DFT results

ωB97M-V/SMD//B3LYP-D4 run on first transition state in the aqueous cleavage of the Si-Si bond of Si(OH)3-SiH3 (a cluster model of silicon) by HF, 6 further explicit waters, etchant at 1 mol/L, associative path; at this point: Si-F forms finished: Si-Si Wiberg bond order (bond to the leaving group) = 0.90, intrinsic atomic orbital charge on the central Si = 1.52 e, intrinsic atomic orbital charge on the leaving Si = 0.31 e, Si-F Wiberg bond order (forming bond) = 0.23
ωB97M-V/SMD//B3LYP-D4 run on aqueous oxidation of the Si-Si bond of Si(SiH3)F2-SiH3 (a cluster model of silicon) by H2O2 with H3O⁺, 3 further explicit waters, etchant at 1 mol/L, its parts already together, multistep oxidation (remark: this method missed its lab check) finished: Gibbs energy barrier at 25 °C (largest rise from the reactants or any minimum reached first) = 83.3 kJ/mol, log10 of the Eyring rate per bond in s⁻¹ (25 °C, 1 mol/L of preassociated etchant) = -1.8
r2SCAN+rVV10//rev-vdW-DF2 run on surface reaction CH₃(ads) + O(ads) → CH₂(ads) + OH(ads) on Ru(101̄1) (remark: the same calculation in rev-vdW-DF2 missed its lab check) finished: activation barrier from the separately adsorbed reactants = 1.44 eV
r²SCAN run on NiAl in Pm-3m, free-standing 1.82 nm thick (110) film, 9 atomic layers, with 8.6 F atoms/nm² adsorbed in an ordered layer on the top face, 300 K, current along [001] (remark: not checked against measurements) finished: ballistic conductance per width = 20.4 G₀/nm, ballistic conductance per cross-sectional area = 0.866 ×10¹⁵ S/m², ratio to the bulk's ballistic conductance per area = 0.877, ratio to the bulk's conductivity (at the same constant relaxation time) = 0.659, ratio to the clean film's ballistic conductance (along the same crystal direction) = 0.888
r2SCAN + Landauer transport run on MnP-type NiSi (011) twin boundary with B in place of Si, 1.51 solute atoms per nm² (remark: this method missed its lab check on pure metals' clean boundaries; may not be converged) finished: specific resistance added to the clean boundary's = 0 fΩ m², specific resistance = 1.83 fΩ m², mean electron reflection probability = 50.8 %, Landauer conductance per area = 0.2770 ×10¹⁵ S/m²
HSE06 run on ScAuSi in P6̄m2, r2SCAN structure finished: mean Fermi velocity = 5.72 ×10⁵ m/s
r2SCAN+rVV10 run on t-ZrO₂:Al (P42/nmc) with 6.25% Al on the cation sublattice and 1.56% charge-compensating V_O on the O sublattice, clamped to the polar phase's (111) plane at +2% biaxial strain, in its own lowest orientation, one quasi-random Zr30Al2O63 cell (remark: this method missed its lab check; the tetragonal cell is distorted, and is tetragonal only on average) finished: mean static permittivity (at fixed strain) = 40.8, static permittivity normal to the film (at fixed strain, with its fourfold axis at about 55° to the film's normal) = 31.1, lowest principal static permittivity (at fixed strain) = 19.0, middle principal static permittivity (at fixed strain) = 39.6, highest principal static permittivity (at fixed strain) = 63.7
r2SCAN-D4//ωB97X-D3(BJ) run on gaseous Zn(SH), name: (sulfanyl)zinc (remark: not checked against measurements) finished: vertical ionization energy = 8.41 eV, adiabatic ionization energy = 8.34 eV, vertical electron affinity = 1.48 eV, adiabatic electron affinity = 1.65 eV, anion vertical detachment energy = 1.91 eV
harmonic transition-state theory on rev-vdW-DF2 run on AlBr₂I(ads) → AlBrI(ads) + Br(ads) on Al₃Sc(111) with mixed Al/Sc termination (remark: this method missed its lab check on barriers) finished: log10 of the forward rate constant in s⁻¹ (200 °C) = 10.2, log10 of the forward rate constant in s⁻¹ (300 °C) = 10.6, log10 of the forward rate constant in s⁻¹ (400 °C) = 10.9, log10 of the backward rate constant in s⁻¹ (300 °C, per site at unit coverages) = 9.7, log10 of the reaction probability per collision from the gas (300 °C) = 0.0
r2SCAN-D4/SMD//B3LYP-D4 with 12 explicit outer waters run on N₂H₄ binding to [Ru(H₂O)₆]³⁺ in water (giving [Ru(N₂H₄)(H₂O)₅]³⁺ + H₂O), ligand, in any protonation state: hydrazine (remark: the same calculation in ωB97M-V/SMD missed its lab check; the method's mean absolute error on like measurements is 1.9 log units) finished: log10 of the binding constant at 25 °C = 8.1
r²SCAN run on amorphous InGaZnO₄ quenched at 270 K/ps, O atom (bonded to 1 In, 1 Ga and 1 Zn; 3.04 Å from the defect) at an O vacancy (charge 0; the missing O was bonded to 2 In and 1 Ga; nearest metals In at 1.7 Å, In at 1.8 Å, Ga at 2.4 Å, Ga at 3.5 Å and In at 3.7 Å) (remark: such values missed their lab check; a learned potential made the glass; includes a lasting rearrangement of the glass) finished: quadrupole coupling C_Q of ¹⁷O = 4.44 MHz, field-gradient asymmetry η = 0.46
ωB97M-V//ωB97X-D3(BJ) run on gaseous Hf(NCO)4, name: tetrakis(isocyanato)hafnium (remark: not checked against measurements) finished: vertical ionization energy = 11.18 eV, adiabatic ionization energy = 10.77 eV, vertical electron affinity = 0.63 eV, adiabatic electron affinity = 1.23 eV, anion vertical detachment energy = 2.63 eV
PBE0-D3(BJ)/SMD//B3LYP-D4 run on the aqueous reaction HF + In(OH)2(OGa(OH)2(H2O))(H2O) → GaF(OH)2(H2O) + In(OH)3(H2O), undissociated molecules at 1 mol/L in pure water, no explicit solvent (remark: checked against only a few measurements; the continuum hydrates HF too weakly) finished: Gibbs energy of reaction at 25 °C = -3.1 kJ/mol
optB88-vdW on rev-vdW-DF2 geometries run on pristine (111) facet of Au, ordered monolayer of the carboxylic acid C5H10O2 (R-COOH → RCOO* + ½ H2, R = butyl) (remark: not checked against measurements; without the herringbone reconstruction; a small difference, which magnifies errors) finished: reaction energy per added molecule (on going from 3.92 to 4.58 per nm², negative if favourable) = -0.1 eV, reaction energy per added molecule (on going from 4.58 to 5.49 per nm², negative if favourable) = -0.5 eV
PBEsol ΔSCF on r2SCAN+rVV10 geometries run on Mo(110) surface with a 1/2 ML (2×1) oxygen overlayer in threefold sites, C atom (bonded to O and Ru, and to 2 Mo of the surface) of intact adsorbed RuCpEt(CO)2, coverage 0.89 per nm² (remark: not checked against measurements) finished: core-level C 1s binding-energy shift (relative to C bonded to O and Ru in gaseous RuCpEt(CO)2, after adding the adsorbate-free surface's work function) = -1.93 eV
r2SCAN on r2SCAN+rVV10 geometries run on free-standing (100) nanosheet of β-Ga₂O₃ (C2/m) containing 6 layers of cations, indexed on a 12.2 × 3.0 × 5.8 Å cell, bare (remark: not checked against measurements) finished: surface energy (mean of both faces) = 0.67 J/m², energy relative to the bulk β (C2/m) phase = 123.9 meV per cation, magnitude of the difference between its faces' vacuum levels = 0.00 eV
HSE06 on r2SCAN+rVV10 geometries run on t-ZrO₂:Y (P42/nmc) with 18.8% Y on the cation sublattice and 4.69% charge-compensating V_O on the O sublattice, stress-free, one quasi-random Zr26Y6O61 cell (remark: not checked against measurements; the polar phase is strongly distorted; a more distorted form of the stress-free polar phase is lower; nearer to cubic than to tetragonal) finished: highest filled level relative to the polar Pca21 phase's (aligned at the anions) = 0.00 eV, lowest empty level relative to the polar Pca21 phase's (aligned at the anions) = 0.42 eV
ωB97M-V/C-PCM//B3LYP-D4 with no outer waters and a literature proton hydration energy run on ionization of the monoanion [WO₂(C₂O₄)(OH)(H₂O)]⁻ to the dianion [WO₂(C₂O₄)(OH)₂]²⁻ and H⁺ in aqueous media, ligand, in any protonation state: oxalate (remark: the same calculation in ωB97M-V/SMD missed its lab check) finished: pKa at 25 °C = 4.5
ωB97M-V//ωB97X-D3(BJ) run on gas-phase dissociative ionization e⁻ + GaCl2(NHtBu) → GaCl(NHtBu)⁺ + Cl + 2 e⁻ (remark: not checked against measurements) finished: thermochemical threshold energy at 0 K = 11.23 eV
RPBE//rev-vdW-DF2 run on SiClF₃ adsorbate on (021)-oriented C49 TiSi₂ terminated by its Si plane (lattice constants a < c < b) (remark: the same calculation in rev-vdW-DF2 missed its lab check) finished: adsorption energy (negative if bound) = 0.10 eV, formation energy (against HF(g), SiH4(g), HCl(g) and H2(g)) = -4.06 eV
HSE06 ΔSCF on r2SCAN+rVV10 geometries run on amorphous SiO₂ surface with OH at an areal density of 4.1 nm⁻², N atom (in a molecule with no bond to the surface; bonded to C and N; accepting an H bond from O) of intact adsorbed 1,2,4-triazole, coverage 0.69 per nm² (remark: its lab check passed, but had no case like this; one small patch, and a learned potential made the glass; the surface is metastable, as it has a lower form) finished: core-level N 1s binding energy (from the vacuum level of the adsorbate-free surface, calibrated to one measured line) = 406.04 eV
ωB97M-V/SMD//B3LYP-D4 run on acid hydrolysis of the Ge–O bond in the GeO₂ cluster model Ge(OH)₃-OGeH₃ by aqueous H₃O⁺, 3 further explicit waters, etchant at 1 mol/L, associative path (remark: this method missed its lab check; probably too high, as the hydronium must stay beside the bond) finished: Gibbs energy barrier at 25 °C (largest rise from the reactants or any minimum reached first) = 54.0 kJ/mol, log10 of the Eyring rate per bond in s⁻¹ (25 °C, 1 mol/L of etchant) = 3.3, log10 of the second-order Eyring rate constant per bond in L mol⁻¹ s⁻¹ (25 °C, dilute limit) = 3.3
B2GP-PLYP-D3(BJ)//ωB97X-D3(BJ) run on gaseous MoS⁻, sextet, anion of: molybdenum monosulfide (remark: the quartet is spin-contaminated, so the true gap may differ much) finished: electronic energy of the quartet relative to the sextet = 0.42 eV
r²SCAN run on amorphous indium gallium zinc oxide with an atomic ratio of In:Ga:Zn = 1:3:6, Zn atom (bonded to 4 O; 3.11 Å from the defect) at an O vacancy holding one H (charge +1; as H on metal; the missing O was bonded to 2 Ga and 1 Zn; nearest metals Ga at 1.8 Å, Zn at 2.3 Å, Ga at 2.3 Å, Zn at 3.1 Å and Ga at 3.1 Å) (remark: not checked against measurements; a learned potential made the glass; without the cell's charged background, about 0.2 eV higher per unit of positive charge; with the core hole its sign may differ) finished: initial-state Zn 1s binding-energy shift (relative to its element's mean in the defect-free film) = 0.05 eV, initial-state Zn 1s binding-energy shift (relative to the same atom without the defect) = 0.01 eV